Calculated properties

Task: estimate the r²SCAN result for CrTi<sub>2</sub>B<sub>6</sub> in P6/mmm, #191.
Answer: cell volume per atom 8.3 Å^3/atom

Q: What does r²SCAN give for UBaO<sub>3</sub> in Pm-3m, #221?
A: The cell volume per atom is 17.7 Å^3/atom.

Task: estimate the r²SCAN result for BaCu2F7 in Imma.
Answer: cell volume per atom 15.3 Å^3/atom

Q: What does PBE give for InCe<sub>3</sub>H in Pm-3m, #221?
A: The cell volume per atom is 23.7 Å^3/atom.